amorphous In-Zn oxide (In:Zn = 2:1), O atom (bonded to 3 In and 1 Zn; 3.02 Å from the defect) at an O vacancy (charge +2; the missing O was bonded to 3 In and 1 Zn; nearest metals In at 2.3 Å, In at 2.5 Å, In at 2.6 Å, In at 2.8 Å and Zn at 2.9 Å) by HSE06 on r²SCAN geometries (remark: such values missed their lab check; a learned potential made the glass; includes a lasting rearrangement of the glass) → ¹⁷O quadrupole coupling constant (C_Q) -1.67 MHz
CpH adsorbed on Rh(100) by r²SCAN+rVV10//rev-vdW-DF2 (remark: the same calculation in rev-vdW-DF2 missed its lab check) → adsorption energy E_ads (negative = bound) -3.05 eV, energy of formation from CH4(g) and H2(g) 3.71 eV
Ni3Si in Pm-3m, Ta migration by the vacancy mechanism, on Ni's site, paired with a vacancy of Ni by RPBE on r²SCAN geometries (remark: the same calculation in r2SCAN missed its lab check; an upper bound) → diffusion activation energy at constant vacancy concentration 0.60 eV
amorphous Ga-Zn oxide (Ga:Zn = 1:1), Ga atom (bonded to 4 O; 2.63 Å from the defect) at interstitial H (charge -1; as a hydroxyl; nearest metals Zn at 2.3 Å, Zn at 2.4 Å, Ga at 2.6 Å, Zn at 2.9 Å and Ga at 2.9 Å) by DFT (r2SCAN) (remark: such values missed their lab check; a learned potential made the glass; metals trap two of the electrons; includes a lasting rearrangement of the glass; the sign means little, as η is near 1) → quadrupole interaction constant C_Q of the ⁷¹Ga nucleus -12.1 MHz, quadrupole asymmetry parameter η 0.93
alpha-alumina in R-3c, rhombohedral, Ga(Al)-Hf(Al), most stable geometry for each charge state by hybrid DFT (HSE06) (remark: not checked against measurements) → ΔE_form at ε_vol = -1.5% (hydrostatic), q = -1, EF at VBM 531 meV, ΔE_form at ε_vol = +1.5% (hydrostatic), q = -1, EF at VBM -518 meV, change in defect formation energy at -2% biaxial strain in the (001) plane for charge state -1, with the Fermi level at the VBM 1221 meV, change in defect formation energy at +2% biaxial strain in the (001) plane for charge state -1, with the Fermi level at the VBM -1403 meV, formation energy relative to the unstrained crystal at -1% strain under [100] uniaxial stress, charge -1, Fermi energy at the valence band edge 209 meV, formation energy relative to the unstrained crystal at +1% strain under [100] uniaxial stress, charge -1, Fermi energy at the valence band edge -251 meV
amorphous In-Ga oxide (In:Ga = 2:1), O atom (bonded to 2 In and 1 Ga; 3.53 Å from the defect) at interstitial H (charge -1; as a hydroxyl; nearest metals In at 2.4 Å, Ga at 2.4 Å, In at 2.6 Å, In at 2.6 Å and In at 3.1 Å) by LAK on r²SCAN geometries (remark: such values missed their lab check; a learned potential made the glass; metals trap two of the electrons, and in HSE06 such forms are almost never as stable as charge +1; includes a lasting rearrangement of the glass) → ¹⁷O quadrupole coupling constant (C_Q) 5.14 MHz
the third transition state in the aqueous cleavage of the Si-O bond of SiF3-OSi(OH)3 (a cluster model of SiO2) by F⁻, 4 further explicit waters, etchant at 1 mol/L, associative path; at this point: 2 H transfers by B3LYP-D4/C-PCM → d(Si–O) for the bond to the leaving group 1.737 Å, modulus of the imaginary frequency ωi 790 cm-1
β-silicon nitride, Ge(Si)-H(i), overall spin moment 0 μB when the defect charge is +1, 1 μB when it is 0 by HISS + one-dimensional multiphonon theory with HSE06 coupling (remark: it has rearranged away from the named sites; one charge is never the lowest (negative U); one vibration describes it poorly; such values missed their lab check badly, and real capture can be far faster) → direct multiphonon hole capture cross-section at 300 K, charge state 0 3.2e-20 cm²